formula; symmetry; case; method; result
Ca2LaCu4Si4; C2/m; Mn replacing Cu (MnCu) (3-fold site), 1 of 12 replaced; PBEsol; "DOS within ~0.4 eV of EF 0.495 states/eV per atom; near-EF spin polarization -4.82 %; net magnetic moment of the simulation cell (spin only) 2.743 μB; highest spin magnetic moment among all atomic sites 2.811 μB"
CaIrB; C2/m; (100) surface, 10.4 Å film; r2SCAN; "mean NN distance 2.293 Å; height difference between the highest and lowest nuclei in the film 9.029 Å; minimum distance between any two atoms 1.951 Å"